Compound, Space group, System, Method, Remark, Defect formation energy [eV]
In3AsSb2, Imm2, "neutral Sb vacancy (site 2 of 2), under -0.75% of biaxial strain in the (100) plane ({110} on the underlying cubic axes), 30-atom cell, from the pure elements", AM05, doubtful: it includes the strain energy of another functional's geometry, 2.02
ordered In0.25Al0.75N, Cm, "neutral Al vacancy defect (v_{Al}) (site 2 of 3), 32-atom host supercell, chemical potentials taken from the elemental phases", PBE, doubtful: it includes the strain energy of another functional's geometry, 8.51
La2O2Se, C2/m, "neutral O vacancy defect (v_{O}), (10-10) biaxial strain ε = +1%, 30-atom cell, relative to the pure elements", MACE-MPA-0+D3(BJ) (machine-learned potential), -, 6.59
CHfNTi, R3m, "neutral Hf vacancy defect (v_{Hf}), 28-atom host supercell, chemical potentials taken from the elemental phases", MACE-MPA-0 (machine-learned potential), -, 5.19
N3Sc2Y, P4/mmm, "neutral Y antisite on the Sc site (Y_{Sc}) (site 2 of 3), 48-atom host supercell, chemical potentials taken from the elemental phases", PBEsol, -, 0.44
Al3As2P, P3m1, "neutral As antisite on the P site (As_{P}), 24-atom host supercell, chemical potentials taken from the elemental phases", WC, -, 0.27
ordered In0.75Ga0.25N, Pm, "neutral Ga vacancy defect (v_{Ga}), 32-atom host supercell, chemical potentials taken from the elemental phases", optB88-vdW, doubtful: it includes the strain energy of another functional's geometry, 6.98
AlGa5P3Sb3, P3m1, "neutral P self-interstitial (P_{i}), 36-atom host supercell, chemical potentials taken from the elemental phases", PBEsol, doubtful: it includes the strain energy of another functional's geometry, 1.31
GeSi9, P1, "neutral Si vacancy (site 3 of 9), 30-atom cell, Ge-rich", optB88-vdW, doubtful: it includes the strain energy of another functional's geometry, 2.36
ε-Fe3N, -, "neutral C interstitial (C_{i}), iron-rich, 24 atoms/cell", MACE-MPA-0 (machine-learned potential), -, 0.13
MoSTe, Cm, "neutral S vacancy defect (v_{S}) (site 3 of 3), 27-atom host supercell, chemical potentials taken from the elemental phases", rVV10, -, 3.37
CdPbSeTe, R3m, "neutral Pb antisite on the Te site (Pb_{Te}), 28-atom host supercell, chemical potentials taken from the elemental phases", PBEsol, doubtful: it includes the strain energy of another functional's geometry, 1.90
Ge2HfO8Sn, Cmm2, "neutral O vacancy defect (v_{O}) (site 2 of 4), 24-atom host supercell, chemical potentials taken from the elemental phases", r²SCAN, -, 5.04
BrClCs2I4Sn, I4mm, "neutral Cl self-interstitial (Cl_{i}), 36-atom host supercell, chemical potentials taken from the elemental phases", PBEsol, -, 0.57
GeSi2Sn3, P3m1, "neutral O interstitial (O_{i}), 24-atom host supercell, chemical potentials taken from the elemental phases", PBE+D3, doubtful: it includes the strain energy of another functional's geometry, -2.21
cobalt blue (Al2CoO4), -, "neutral Al antisite on the Co site (Al_{Co}), 28-atom host supercell, chemical potentials taken from the elemental phases", AM05, doubtful: it includes the strain energy of another functional's geometry, -3.95
cubic Laves phase Fe2Hf, -, "neutral Fe antisite on the Hf site (Fe_{Hf}), hafnium-rich, 24 atoms/cell", PET-OMat-S (machine-learned potential), -, 1.60
CoNi2Si6, P-3m1, "neutral Si antisite on the Ni site (Si_{Ni}), 36-atom host supercell, chemical potentials taken from the elemental phases", SevenNet-0 (machine-learned potential), -, 2.45
TaIrCo2, P4/mmm, "neutral Ta vacancy, 32-atom cell, from the pure elements", PBEsol, -, 4.82
L12 Ni3Pt, -, "neutral Ni vacancy defect (v_{Ni}), nickel-rich, 32 atoms/cell", PBE, -, 1.34
AlP, Imm2, "neutral Al vacancy defect (v_{Al}), Al-rich chemical potentials, 32 atoms per supercell, biaxial ε∥ = -1% in (110)", PET-OMat-S (machine-learned potential), -, 5.17
BaCaGa4O8, Imm2, "neutral H interstitial, 28-atom cell, from the pure elements", PBEsol, -, 1.48
monoclinic WO3, P21/c, "neutral O vacancy (site 6 of 6), 32-atom cell, W-rich", PBEsol, doubtful: the cell isn't fully relaxed, 1.42
Mo4S2Se3Te3, P3m1, "neutral S vacancy defect (v_{S}) (site 2 of 2), 36-atom host supercell, chemical potentials taken from the elemental phases", r2SCAN+rVV10, -, 3.66
C3NbTa2, P-3m1, "neutral Nb antisite on the Ta site (Nb_{Ta}), 24-atom host supercell, chemical potentials taken from the elemental phases", PBE, doubtful: it includes the strain energy of another functional's geometry, 0.03
LaNi2P2, I4/mmm, "neutral Ni vacancy defect (v_{Ni}), 25-atom host supercell, chemical potentials taken from the elemental phases", PBEsol, doubtful: it includes the strain energy of another functional's geometry, 1.09
ordered NbAs0.5P0.5, Imm2, "neutral Nb vacancy defect (v_{Nb}) (next to 2 As and 4 P), in-plane biaxial strain of -0.75%, (001)-oriented ({001} in the tetragonal setting), supercell size 36 atoms, elemental reference states", rev-vdW-DF2, doubtful: it includes the strain energy of another functional's geometry, 3.88
HfSi4TiZr2, Pm, "neutral Hf vacancy defect (v_{Hf}), 32-atom host supercell, chemical potentials taken from the elemental phases", SevenNet-0 (machine-learned potential), -, 3.00
ordered Sn0.25Si0.75O2, Cmmm, "neutral O vacancy defect (v_{O}) (next to 2 Si and 1 Sn), 24-atom host supercell, chemical potentials taken from the elemental phases", LDA, -, 5.20
anticotunnite Rb2S, -, "neutral H interstitial (H_{i}), sulfur-rich, 24 atoms/cell", PBEsol, -, 1.56
Y2Sc3N5, R-3m, "neutral Y interstitial, 30-atom cell, from the pure elements", revPBE, doubtful: it includes the strain energy of another functional's geometry, 9.42
Au6HfIn6Zr3, Fmm2, "neutral Zr self-interstitial (Zr_{i}), 32-atom host supercell, chemical potentials taken from the elemental phases", PBE, -, 1.07